Calculations on neutral antisite Zr on the Ta sublattice ($\mathrm{Zr_{Ta}}$) (site 1 of 3) in Mo6 Ta5 Zr1 [C2/m, no. 12] (24-atom cell) with r2SCAN+SOC yield an electronic DOS in a window of about ±0.4 eV centered on the Fermi energy of 0.967 states/eV per atom.

Calculations on Co1 Ti4 Zn3 [P4/mmm, no. 123] with r²SCAN yield an electronic DOS in a window of about ±0.2 eV centered on the Fermi energy of 0.691 states/eV per atom, an arithmetic mean of the Voigt and Reuss shear moduli of 31.53 GPa, an E$_{VRH}$ of 87.91 GPa, a single-crystal elastic constant C11 of 180.6 GPa, a single-crystal elastic constant C12 of 119.8 GPa and a single-crystal elastic constant C13 of 122.9 GPa.

Calculations on the (10-10) surface of Ca4Mg3 [R-3] (8.6 Å film) with HSE yield a calculated band-gap energy of 0.0 eV.

Calculations on Zn3 Zr1 [Pm$\bar{3}$m, no. 221] with AM05 yield an electronic DOS in a window of about ±0.4 eV centered on the Fermi energy of 0.649 states/eV per atom.

Calculations on a neutral Ti interstitial in Ti6Co5 [Cmmm] (33-atom cell) with SG4 yield an electronic DOS in a window of about ±0.4 eV centered on the Fermi energy of 1.124 states/eV per atom.

With GGA-PBEsol, we obtain for Au1 Zn2 Zr1 [F$\bar{4}$3m, no. 216] a bulk modulus K of 133 GPa.

With r²SCAN, we obtain for the neutral O interstitial ($\mathrm{O_{i}}$) in Cs3 F6 Ir1 [C2/m, no. 12] (30-atom cell) a calculated widest DOS gap near the Fermi level E$_F$ of 1.362 eV and a calculated E$_{LUMO}$ − E$_{HOMO}$ of 0.097 eV.

With SevenNet-l3i5 (machine-learned potential), we obtain for Cl3 Cr1 F1 Tl2 [Immm, no. 71] an atomic volume of 26 Å³/atom.

With r²SCAN, we obtain for the (100) surface of Nb2Ir2In [P4/mbm] (3.8 Å film) a surface energy per unit area of 2.1 J m-2.

With r2SCAN+rVV10, we obtain for Ni2 Pd1(10$\bar{1}$1) surface [P$\bar{3}$m1, no. 164] (8.8 Å film) a magnetization M of 0.7 μB per atom.

With MS2, we obtain for Ge2 Si1 Ta3 V3 [P$\bar{6}$2m, no. 189] a calculated band-gap energy of 0.0 eV.

With r²SCAN, we obtain for Ag1 Al1 Cu2(110) surface [P4mm, no. 99] (4.3 Å film) (remark: doubtful: the cells may differ in a second way, such as a distortion that only some of them made, so their differences needn't come from the stated change) a slab thickness d between the centres of the outermost atoms of 2.341 Å.

Calculations on the (11-20) surface of NiCu3Al3 [R3m] (6.7 Å film) with HSEsol yield an electronic DOS in a window of about ±0.2 eV centered on the Fermi energy of 0.313 states/eV per atom.

With r2SCAN+SOC, we obtain for a neutral Mo vacancy defect ($\mathrm{v_{Mo}}$) in Al5 Mo1 Ti2 [P4/mmm, no. 123] (32-atom cell, from the pure elements) an E$_f$ of 0.8 eV.

Calculations on Co2 Ni3 Pt2(100) surface [C2/m, no. 12] (4.0 Å film) with PBEsol+SOC yield a magnetization M of 1.0 μB per atom.

With r²SCAN, we obtain for Ge1 Si2(110) surface [I4$_1$/amd, no. 141] (12.4 Å film, hydrogen-capped) a valence band maximum below the vacuum level of 5.0 eV.